Computed values

When oxygen vacancy in amorphous mixed In–Ga oxide, metal ratio In:Ga = 3:1 (simulation cell of 180 atoms, sample ID 7) is calculated with HSE06 (relaxed in HSE06) (remark: a learned potential made the glass; not checked against measurements), the long-range migration barrier from the lowest-energy site, charge state +2 is 1.54 eV. When interstitial hydrogen in amorphous indium gallium zinc oxide (In:Ga:Zn = 3:2:1) (average over samples) is calculated with DD-PBE0 (remark: a learned potential made the glass; the activation energy is too high, to judge by measurements), the long-range migration barrier from the lowest-energy site, charge state +1 is 1.26 eV. When V_O in low-density a-InGaZnO4 (5.24 g/cm³) (simulation cell of 168 atoms, sample ID 7) is calculated with HSE06 (relaxed in HSE06) (remark: a learned potential made the glass; not checked against measurements; corrected for the glass's own relaxation; a lower path may be missing), the long-range migration barrier from the lowest-energy site, charge state +2 is 1.45 eV. When oxygen vacancy in amorphous mixed In–Ga oxide, metal ratio In:Ga = 2:1 (average over samples) is calculated with r2SCAN (remark: a learned potential made the glass; not checked against measurements), the long-range migration barrier from the lowest-energy site, charge state +2 is 1.26 eV. We ran r2SCAN on oxygen vacancy in amorphous indium–gallium–zinc oxide (In:Ga:Zn atomic ratio 1:4:1) (average over samples) (remark: a learned potential made the glass; not checked against measurements) and found that its long-range migration barrier from the lowest-energy site, charge state +2 is 1.43 eV. When an O vacancy in amorphous In-Ga-Zn oxide (In:Ga:Zn = 2:1:3) (162-atom sample no. 3) is calculated with HSE06 (relaxed in HSE06) (remark: a learned potential made the glass; not checked against measurements; a lower path may be missing), the long-range migration barrier from the lowest-energy site, charge state +2 is 1.43 eV. We ran r2SCAN on a-Ga2O3:H_i (simulation cell of 180 atoms, sample ID 3) (remark: a learned potential made the glass; the activation energy is too high, to judge by measurements) and found that its long-range migration barrier from the lowest-energy site, charge state +1 is 1.33 eV. We ran HSE06 on H interstitial in amorphous In-Zn-O (In:Zn = 5:1) (simulation cell of 174 atoms, sample ID 6) (remark: a learned potential made the glass; the activation energy is too high, to judge by measurements) and found that its long-range migration barrier from the lowest-energy site, charge state +1 is 1.28 eV. When oxygen vacancy in amorphous indium–gallium–zinc oxide (In:Ga:Zn atomic ratio 1:3:6) (simulation cell of 154 atoms, sample ID 5) is calculated with r2SCAN (remark: a learned potential made the glass; not checked against measurements), the long-range migration barrier from the lowest-energy site, charge state +2 is 1.58 eV. When oxygen vacancy in amorphous indium–gallium–zinc oxide (In:Ga:Zn atomic ratio 4:1:1) (simulation cell of 174 atoms, sample ID 3) is calculated with DD-PBE0 (remark: a learned potential made the glass; not checked against measurements), the long-range migration barrier from the lowest-energy site, charge state +2 is 1.01 eV. We ran HSE06 (relaxed in HSE06) on oxygen vacancy in amorphous mixed In–Ga oxide, metal ratio In:Ga = 1:2 (simulation cell of 180 atoms, sample ID 6) (remark: a learned potential made the glass; not checked against measurements; corrected for the glass's own relaxation) and found that its long-range migration barrier from the lowest-energy site, charge state +2 is 1.63 eV. We ran HSE06 on H interstitial in amorphous In-Zn-O (In:Zn = 2:1) (simulation cell of 168 atoms, sample ID 7) (remark: a learned potential made the glass; the activation energy is too high, to judge by measurements) and found that its long-range migration barrier from the lowest-energy site, charge state +1 is 1.40 eV. When interstitial hydrogen in amorphous indium gallium zinc oxide (In:Ga:Zn = 1:3:2) (simulation cell of 168 atoms, sample ID 6) is calculated with HSE06 (remark: a learned potential made the glass; the activation energy is too high, to judge by measurements), the long-range migration barrier from the lowest-energy site, charge state +1 is 1.23 eV. When interstitial hydrogen in amorphous indium gallium zinc oxide (In:Ga:Zn = 2:3:1) (simulation cell of 174 atoms, sample ID 1) is calculated with r2SCAN (remark: a learned potential made the glass; the activation energy is too high, to judge by measurements), the long-range migration barrier from the lowest-energy site, charge state +1 is 1.36 eV. We ran r2SCAN on H interstitial in amorphous Ga-Zn-O (Ga:Zn = 1:1) (simulation cell of 162 atoms, sample ID 5) (remark: a learned potential made the glass; the activation energy is too high, to judge by measurements) and found that its long-range migration barrier from the lowest-energy site, charge state +1 is 1.15 eV. We ran HSE06 on oxygen vacancy in amorphous mixed Ga–Zn oxide, metal ratio Ga:Zn = 5:1 (simulation cell of 174 atoms, sample ID 8) (remark: a learned potential made the glass; not checked against measurements) and found that its long-range migration barrier from the lowest-energy site, charge state +2 is 1.81 eV.